Within r2SCAN meta-GGA, K2PbSeTe in No. 11 is found to have an average distance between each Pb atom and its closest neighbour of 2.684 Å.
BaSrPb2Sb2O in No. 44 was studied in HSE06 hybrid DFT, where its average distance between each Pb atom and its closest neighbour equals 2.820 Å.